Calculated properties

formula, space group, case, theory, surface energy [J/m²]
Pd2AgZn6, P-62m, "(10-10) surface, 12.8 Å film", SevenNet-0 (machine-learned potential), 0.96